DFT results

## Sc2PBr [P4/mmm]
DFT (PBE) results
near-Fermi-level density of states (DOS, window half-width ≈ 0.2 eV): 1.169 states/eV per atom
Fermi velocity averaged over the Fermi surface: 2.701 10⁵ m/s

## Ba2FeNbO6 [P4/mmm]
DFT (PBE) results
remark: not the ground state
near-Fermi-level density of states (DOS, window half-width ≈ 0.2 eV): 0.229 states/eV per atom
spin polarization near E_F: -47.73 %
maximum spin magnetic moment on a single atom: 3.654 μ_B

## ordered Hf₀.₅Ti₁.₅N [Amm2], +1% uniaxial strain along [010], other dimensions held
RPBE results
near-Fermi-level density of states (DOS, window half-width ≈ 0.2 eV): 0.507 states/eV per atom
ΔE vs. the undeformed cell: 1.443 meV atom⁻¹
axial stress under uniaxial loading (tensile positive): 3.318 GPa

## Cu₆InBi [Pmm2], +1.2% biaxial strain in the (001) plane
PBE+SOC results
near-Fermi-level density of states (DOS, window half-width ≈ 0.2 eV): 0.295 states/eV per atom

## Sr₂ZrFeO₆ [Fm3̄m]
DFT (PBEsol) results
near-Fermi-level density of states (DOS, window half-width ≈ 0.2 eV): 0.364 states/eV per atom
spin polarization near E_F: -100 %
maximum spin magnetic moment on a single atom: 1.669 μ_B

## MgAgZn2 [Fm-3m], at 12 GPa
r2SCAN meta-GGA results
near-Fermi-level density of states (DOS, window half-width ≈ 0.2 eV): 0.184 states/eV per atom
Fermi velocity averaged over the Fermi surface: 14.03 10⁵ m/s

## FePtPdNi [R3m], -2% biaxial strain in the (10-10) plane
DFT (PBEsol) results
near-Fermi-level density of states (DOS, window half-width ≈ 0.2 eV): 1.026 states/eV per atom
Fermi velocity averaged over the Fermi surface: 3.372 10⁵ m/s
spin polarization near E_F: -42.75 %
maximum spin magnetic moment on a single atom: 2.805 μ_B
ΔE vs. the undeformed cell: 13.13 meV atom⁻¹
half-trace of the in-plane stress tensor (compression negative): -8.106 GPa

## PtTe2 [P-3m1]
optB88-vdW results
near-Fermi-level density of states (DOS, window half-width ≈ 0.2 eV): 0.379 states/eV per atom
arithmetic mean of the Voigt and Reuss shear moduli: 27.39 GPa
modulus of elasticity (Hill average): 69.02 GPa
c11: 139.5 GPa
c12: 44.19 GPa
c13: 29.14 GPa

## PtNi2Cu [P-6m2]
r2SCAN meta-GGA results
near-Fermi-level density of states (DOS, window half-width ≈ 0.2 eV): 0.878 states/eV per atom
Fermi velocity averaged over the Fermi surface: 3.385 10⁵ m/s
spin polarization near E_F: -61.91 %
maximum spin magnetic moment on a single atom: 0.850 μ_B

## GdY [R3̄m], on the lattice of LaY
DFT (PBE) results
near-Fermi-level density of states (DOS, window half-width ≈ 0.2 eV): 2.071 states/eV per atom
Fermi velocity averaged over the Fermi surface: 2.288 10⁵ m/s
spin polarization near E_F: -19.85 %
maximum spin magnetic moment on a single atom: 6.896 μ_B

## RhCuAl₂ [Fm3̄m]
AM05 results
near-Fermi-level density of states (DOS, window half-width ≈ 0.2 eV): 0.351 states/eV per atom
Fermi velocity averaged over the Fermi surface: 8.486 10⁵ m/s

## HfNb2TiC4 [C2/m], -1.5% biaxial strain in the (100) plane
r2SCAN meta-GGA results
near-Fermi-level density of states (DOS, window half-width ≈ 0.2 eV): 0.309 states/eV per atom
ΔE vs. the undeformed cell: 9.832 meV atom⁻¹
half-trace of the in-plane stress tensor (compression negative): -9.405 GPa

## ZrVN2 [P4/mmm], +2.25% uniaxial strain along [110], other dimensions held
DFT (PBEsol) results
near-Fermi-level density of states (DOS, window half-width ≈ 0.2 eV): 0.759 states/eV per atom
Fermi velocity averaged over the Fermi surface: 3.996 10⁵ m/s
spin polarization near E_F: 39.87 %
maximum spin magnetic moment on a single atom: 0.883 μ_B
ΔE vs. the undeformed cell: 8.258 meV atom⁻¹
axial stress under uniaxial loading (tensile positive): 10.95 GPa

## NiCu2 [I4/mmm], +1.6% biaxial strain in the (001) plane
rev-vdW-DF2 results
remark: doubtful
near-Fermi-level density of states (DOS, window half-width ≈ 0.2 eV): 0.649 states/eV per atom

## MnGaAlS₄, free-standing 2D crystal, on the lattice of MnGaAlSe4
DFT (PBE) results
near-Fermi-level density of states (DOS, window half-width ≈ 0.2 eV): 0.252 states/eV per atom
spin polarization near E_F: 18.48 %
maximum spin magnetic moment on a single atom: 4.051 μ_B

## CaF2-type cobalt disilicide, +3% shear strain between [001] and [110]
DFT (PBE) results
near-Fermi-level density of states (DOS, window half-width ≈ 0.2 eV): 0.356 states/eV per atom
Fermi velocity averaged over the Fermi surface: 7.200 10⁵ m/s
ΔE vs. the undeformed cell: 3.434 meV atom⁻¹
shearing stress: 2.742 GPa